r2SCAN gives Rb3CsH4Po4 in Imm2 a crystallographic density D_x of 4.854 g cm⁻³, a mean nearest-neighbor separation of 2.403 Å, an a-axis length of 6.160 Å, a b-axis length of 12.99 Å, a cell parameter along the c axis of 10.52 Å and an average distance from Rb to its 4 nearest neighbors of 3.277 Å.